Computed values

magnesium vanadium fluoride (MgV2F6) (C2/m); r²SCAN+D3(BJ) (remark: not the ground state); mean distance between the fluorine site and the 3 closest atoms 2.060 Å